Se3 Sn2 (010) surface [Pnma], 8.0 Å thick film; HSE (remark: doubtful: the cells may differ in a second way, such as a distortion that only some of them made, so their differences needn't come from the stated change); calculated direct band gap: 2.449 eV
B2 Co1 Mn1 [Pmc21]; PBEsol+DMFT; largest lasting magnetic moment of any d shell in the paramagnetic regime: 0.913 Bohr magnetons; max. instantaneous d moment: 2.089 Bohr magnetons
Al2 W1 Zn1 [I-4m2]; LDA; D(E) averaged from about 0.2 eV below to about 0.2 eV above E_F: 0.145 states/eV per atom
Ruddlesden-Popper Ba2ZrO4 [I4/mmm], Sc substituting for Ba, 1 in 10; GGA-PBEsol; substitution energy E_sub: 1.35 eV